DFT results

Calculations on Ga solute substituting for W at the screw dislocation with Burgers vector 1/2⟨111⟩ in cubic wolfram (W) (#229) (dislocation with b = 1/2⟨111⟩ lying along ⟨111⟩, defect–image distance 8.2 Å along the line) with PBEsol yield a Ga nearest-neighbour distance in bulk of 2.75 Å and a Löwdin partial charge of Ga in bulk material of -0.79 e. Calculations on a vacancy of Si in Si2N2O (Cmc21) (charge 0) with r2SCAN (remark: the vacancy's electrons may be shared out unevenly) yield an average Bader charge of 2 Si atoms 3.6 Å from the defect center of 3.12 e, a Bader charge of one N atom 3.7 Å from the defect center of -2.30 e, a Bader charge of one Si atom 3.8 Å from the defect center of 3.09 e, a Bader charge of one N atom 3.8 Å from the defect center of -2.31 e, a Bader charge of one N atom 4.3 Å from the defect center of -2.31 e and a Bader charge of one N atom 4.6 Å from the defect center of -2.31 e. Calculations on gaseous Ti(iPr)(OMe)3⁻ (doublet, anion of: isopropyltrimethoxotitanium) with ωB97X-D3(BJ) yield a lowest Hirshfeld spin population on any one OMe ligand of 0.01 and a highest single-ligand methoxide spin population (Hirshfeld analysis) of 0.04. Calculations on the gas-phase ligand exchange GeCl4 + Zn(C2H5)2 → GeCl3CH2CH3 + Zn(C2H5)Cl with ωB97X-D3(BJ) yield a change in entropy from reactants to products at 298 K and 1 bar of 9.6 J/(mol K) and a ΔZPE_rxn of 4.3 kJ/mol. With optB88-vdW//r²SCAN+rVV10, we obtain for the reaction OctPO3H2 → C8H18O3P* + H* (by C-H scission; OctPO3H2 = octylphosphonic acid) on clean copper (111) surface (lateral cell area: 1.48 nm²) (remark: r2SCAN+rVV10 missed its lab check on barriers; crowded by its periodic images) a transition-state energy relative to the adsorbed state of 1.79 eV and an ETS − E(separated reactants) of 0.10 eV. With scalar-relativistic r²SCAN, we obtain for the isolated neutral Y–Zr diatomic system (zero of energy at infinitely separated atoms, lowest electronic state obtained) (remark: not checked against measurements; r2SCAN's free Zr atom has a configuration that isn't the lowest in CCSD(T)) an interaction energy at a separation of 1.8 Å of 4.088 eV, an interaction energy at a separation of 2 Å of 0.269 eV, an interaction energy at a separation of 2.2 Å of -1.185 eV and an interaction energy at a separation of 2.4 Å of -1.630 eV. With r2SCAN, we obtain for cubic gallium(III) arsenide (GaAs) (#216) ([100] tensile test at a constant confining pressure of 8 GPa, other stresses relaxed, stress and strain measured from the hydrostatically compressed state) a smallest Christoffel matrix eigenvalue ρv² over all directions at 17.5% tensile strain of 7.0 GPa and a smallest Christoffel matrix eigenvalue ρv² over all directions at 25% tensile strain of -0.1 GPa. With HSE06-D3//r²SCAN+rVV10, we obtain for NO adsorbed on the hydroxylated (10-10) surface of wurtzite ZnO carrying 3.0 terminal OH, 3.0 bridging OH and 3.0 H2O per nm² (non-dissociative adsorption, θ = 0.75 nm⁻²) (remark: not checked against measurements) an adsorption energy (negative if bound) of -0.15 eV. Calculations on the isolated neutral La–Lu diatomic system (zero of energy at infinitely separated atoms, lowest electronic state obtained) with scalar-relativistic Hartree-Fock (remark: not checked against measurements) yield an interaction energy at a separation of 0.4 Å of 8496.8 eV, an interaction energy at a separation of 0.45 Å of 5846.4 eV, an interaction energy at a separation of 0.5 Å of 4158.3 eV, an interaction energy at a separation of 0.6 Å of 2260.1 eV, an interaction energy at a separation of 0.7 Å of 1287.6 eV and an interaction energy at a separation of 0.8 Å of 766.1 eV. With TASK on r²SCAN geometries, we obtain for rhombohedral (R3m) InGaZnO4 in which 4% of the In is replaced by Sn ([Sn] = 4.9×10²⁰ cm⁻³) (crystal with separate Ga and Zn layers, neutral dopants in a periodic supercell, undoped r2SCAN lattice parameters, without SOC) (remark: not checked against measurements) a Fermi level relative to the conduction band minimum in the rigid-band model of the undoped host with the same number of electrons of 0.714 eV and a g(EF) of the undoped host in the rigid-band model at equal electron concentration of 1.2e+21 per eV per cm³. With r2SCAN, we obtain for the 12 O atoms (those within 4 Å of the defect) at interstitial H (charge -1; as H on metal; nearest metals Ga at 1.6 Å, Zn at 1.8 Å, Zn at 2.5 Å, Ga at 2.6 Å and Zn at 2.7 Å) in melt-quenched amorphous InGaZnO4 (quench rate 3 K/ps) (remark: not checked against measurements; a learned potential made the glass; usually not the lowest form at this charge; without the cell's charged background, about 0.2 eV higher per unit of positive charge) an initial-state contribution to the mean oxygen 1s binding-energy shift from the same atoms in the absence of the defect of -0.13 eV. Calculations on the isolated neutral Na–V diatomic system (lowest-lying state found, rV(r)/(Z_1Z_2) in atomic units) with scalar-relativistic r²SCAN (remark: not checked against measurements; r2SCAN's free V atom has a configuration that isn't the lowest in CCSD(T)) yield a Coulomb screening factor for atoms 1.3 Å apart of 0.00552, a Coulomb screening factor for atoms 1.4 Å apart of 0.00391, a Coulomb screening factor for atoms 1.5 Å apart of 0.00282, a Coulomb screening factor for atoms 1.6 Å apart of 0.00208, a Coulomb screening factor for atoms 1.8 Å apart of 0.00118 and a Coulomb screening factor for atoms 2 Å apart of 0.000562. Calculations on the unimolecular decomposition of ZnHI(g) to ZnI(g) and H(g) with B2GP-PLYP-D3(BJ)//ωB97X-D3(BJ) (remark: not checked against measurements) yield a ΔE_diss(0 K) of 3.13 eV. With RPBE//rev-vdW-DF2, we obtain for CH3NCH2* → CH2NCH2* + H* on Ir(111) a forward barrier Ea,fwd, referenced to the adsorbed reactant of 0.91 eV and an energy of the activated complex relative to the reactant in the gas phase of 0.07 eV. With harmonic transition-state theory on optB88-vdW//rev-vdW-DF2, we obtain for MoO(OH)I2* + H* -> MoOI2* + H2O* on Mo (321) (remark: the same calculation in rev-vdW-DF2 missed its lab check on barriers; a bond is so stretched that an adsorbate may be little more than its pieces; the path may rise further; the barrier may be far too high, as the path may not begin at the reactant's lowest pose; only an estimate, as no saddle converged) a log10 of the forward rate constant in site⁻¹ s⁻¹ at 200 °C and unit coverages of -7.9, a log10 of the forward rate constant in site⁻¹ s⁻¹ at 300 °C and unit coverages of -4.2, a log10 of the forward rate constant in site⁻¹ s⁻¹ at 400 °C and unit coverages of -1.7 and a log10 kb (s⁻¹ per site, unit coverages) at 300 °C of 5.7. Calculations on the reaction Mo(CO)6(g) + 4 SiH3Cl(g) → MoSi2(s) + 2 SiCl2(g) + 6 CO(g) + 6 H2(g) with ωB97M-V with measured sublimation enthalpies and rev-vdW-DF2's formation energy of the solid (remark: this method missed its lab check) yield a ΔrH(298 K) of 3.20 eV. With r²SCAN + Boltzmann transport with a constant relaxation time, we obtain for hexagonal YCuSi (#194) (after r2SCAN structural relaxation) (remark: this method missed its lab check on Hall coefficients for a constant mean free path; the mean Hall coefficient's sign depends on the scattering that is assumed) an ordinary Hall effect (OHE) coefficient in a weak a-axis magnetic field at 295 K (negative for electrons) of 9.43 ×10⁻¹⁰ m³/C, a low-field ordinary Hall coefficient RH at 295 K for B ∥ c of 22.7 ×10⁻¹⁰ m³/C and a directional mean of the ordinary Hall coefficient for ωcτ ≪ 1 at 295 K (RH < 0 for electrons) of 13.9 ×10⁻¹⁰ m³/C. Calculations on a 5-atom Mo cluster on hydroxylated α-Al2O3(0001), with 15.3 bridging OH per nm² (unreacted with the surface) with r²SCAN+rVV10 (remark: this method missed its lab check; rests on an intact structure that is metastable against reacting with the surface; the flat form may be barely stable, or a saddle; its magnetic state differs between methods; the flat form isn't level) yield an energy of the heaped or upright form less the flat-lying form of -2.07 eV. Calculations on As substituting for Si at the Σ13 (510)[001] symmetric tilt grain boundary in diamond-cubic Si (charge 0, one solute atom per 1.51 nm²) with r2SCAN (remark: not checked against measurements; a carrier is delocalized, so it depends on the cell's size) yield an impurity segregation energy from substitutional solution in bulk silicon, energetically most favourable site (negative if bound) of -0.26 eV. Calculations on the Al self-interstitial (Al_{i}) in cubic PdAl (#198) (interstitial void site, not a split interstitial, lowest-energy configuration found) with RPBE + dilute-defect thermodynamics with r²SCAN vibrations (remark: not checked against measurements) yield a lg cd at thermal equilibrium, 400 °C, stoichiometric material, cd per lattice site of -22.0, a log10 of the equilibrium defect concentration per lattice site at 400 °C with 0.2 at.% excess Al of -18.3 and a log10 of the equilibrium defect concentration per lattice site at 400 °C with 0.2 at.% excess Pd of -25.5. Calculations on Cl_O in amorphous In-Ga-Zn-O (In:Ga:Zn = 10:1:1) (parent site O, CN = 3: Ga (1.84 Å), In (2.04 Å), In (2.14 Å)) with HSE06 (relaxed in HSE06) (remark: a learned potential made the glass; not checked against measurements; one site in one model; the ion has left its site, so it's more like an interstitial near a neutral vacancy; includes a lasting rearrangement of the glass) yield an E_CBM - E(-/+) of -0.56 eV. With r²SCAN+rVV10, we obtain for a free-standing (111) film of 8 cation layers cut from monoclinic (P21/c) ZrO2 (with 4 H2O taken up on each face per 49 Å² cell) (remark: the same calculation in HSE06 missed its lab check; sensitive to the arrangement of H; the k-mesh can miss a band edge) an ionisation potential from the bulk valence band maximum averaged over the two faces of 6.42 eV. With r²SCAN with HSE06 band edges, we obtain for W on Si's site in 3C-SiC (F-43m) (remark: spin-orbit coupling matters here, and is left out; less sure for a partly filled d or f shell) an E(+/2+) - E_VBM of 1.28 eV, an E_CBM - E(+/2+) of 0.95 eV, an E(0/+) - E_VBM of 1.88 eV and an E_CBM - E(0/+) of 0.35 eV. In the lab, SiC (4H, P63mc) shows a defect level below the conduction band of 1.45 eV (for W, deep donor (+/0), approximate optical photoionization threshold, photo-induced absorption threshold). Calculations on gaseous Zn(NCO)2 with PBE0-D3(BJ) yield a molecular dipole of 0.61 D, a highest occupied molecular orbital (HOMO) energy of -8.57 eV, a computed energy difference between the LUMO and the HOMO of 7.11 eV, a ZPE of 70.1 kJ/mol, a molar entropy under standard conditions of pressure, 298 K of 365 J/(mol K) and a harmonic vibrational frequency of the most intense IR band of 2362 cm^-1.